First-principles data

formula & space group & case & functional & remark & energy of formation [eV] \\
\hline
Hf2ZrTiO8 & Cmm2 & neutral Li interstitial, 24-atom cell, from the pure elements & MACE-MPA-0 (machine-learned potential) & - & -1.29 \\
tetragonal TiSrO3 & I4/mcm, no. 140 & neutral V(Ti), 40-atom cell, from the pure elements & GGA-PBE & doubtful: it includes the strain energy of another functional's geometry & 14.62 \\
rhombohedral Sb2Se3 & R-3m, no. 166 & neutral Sb(Se) (6-fold site), 35-atom cell, Sb-rich & PBE+D3(BJ) & doubtful & 0.87 \\
PdSeS & P21/c & neutral Se vacancy, 24-atom cell, from the pure elements & PET-OMat-S (machine-learned potential) & doubtful: it includes the strain energy of another functional's geometry & 1.33 \\
NbTaK2O6 & P4/mmm, no. 123 & neutral V(K), 40-atom cell, from the pure elements & GGA-PBE & - & 4.05 \\
A15 Mo3Si & Pm-3n & neutral N interstitial, 32-atom cell, Si-rich & LDA & - & 1.71 \\
GaAlN2 & Pm & neutral N vacancy (site 3 of 8), 32-atom cell, from the pure elements & MACE-MPA-0+D3(BJ) (machine-learned potential) & - & 3.56 \\
CuPt-ordered In0.5Ga0.5As & - & neutral In(Ga), 28-atom cell, from the pure elements & GGA-PBE & - & 0.12 \\
VInC2 & R3m, no. 160 & neutral v(In), 28-atom cell, from the pure elements & GGA-PBEsol & - & 4.69 \\
Ni2YB2C & I4/mmm, no. 139 & neutral V(Ni), 30-atom cell, from the pure elements & GGA-PBEsol & - & 2.38 \\
Ge3Si2 & Cm & neutral Si vacancy (site 3 of 4), 30-atom cell, Si-rich & MACE-MPA-0 (machine-learned potential) & - & 2.60 \\
SnGe3 & P63mc & neutral Sn-on-Ge antisite (next to 1 Ge and 3 Sn), 32-atom cell, Ge-rich & PET-OMAD-S (machine-learned potential) & - & 0.16 \\
GaAlP2 & R3m & neutral Ga-on-Al antisite, 28-atom cell, from the pure elements & PET-OMat-S (machine-learned potential) & - & 0.42 \\
ZnTlGaO4 & R3m & neutral O vacancy (next to 1 Zn), 28-atom cell, from the pure elements & GGA-PBEsol & - & 2.46 \\
orthorhombic PdSe2 & - & neutral Cu(i), 24-atom cell, Se-rich & optB88-vdW & doubtful: it includes the strain energy of another functional's geometry & 0.96 \\
GeBi2Sb2Te7 & P-3m1, no. 164 & neutral Te(Sb), 36-atom cell, from the pure elements & rev-vdW-DF2 & doubtful & 0.96 \\
BaTe2 & I4/mcm, no. 140 & neutral V(Ba), 24-atom cell, Ba-rich & GGA-PBEsol & - & 4.75 \\
TaW3Se8 & Pmm2 & neutral W interstitial, 24-atom cell, from the pure elements & optB88-vdW & doubtful: it includes the strain energy of another functional's geometry & 3.47 \\
CoRu2Mo & P4/mmm, no. 123 & neutral V(Co), 32-atom cell, from the pure elements & PET-OMat-S (machine-learned potential) & - & 2.53 \\
GeSiS4 & I-4 & neutral Si-on-S antisite, 30-atom cell, from the pure elements & PET-MAD-S 1.6 (machine-learned potential) & - & 3.25 \\
MgZn2-type Ru2Sc & - & neutral V(Ru) (site 2 of 2), 36-atom cell, Ru-rich & vdW-DF-cx & doubtful: it includes the strain energy of another functional's geometry & 2.87 \\
Al3PAs2 & Cm, no. 8 & neutral V(Al) (site 4 of 6), 36-atom cell, from the pure elements & GGA-PBE & - & 4.27 \\
ordered Ge0.4Si0.6O2 & C2, no. 5 & neutral V(Si) (site 1 of 2), 30-atom cell, from the pure elements & PET-OMAD-S (machine-learned potential) & - & 11.98 \\
BiSbSTe2 & - & neutral Sb(Te) (next to 1 Bi and 2 Sb) in a sheet, 20-atom cell, from the pure elements & optB88-vdW & doubtful: it includes the strain energy of another functional's geometry & 1.25 \\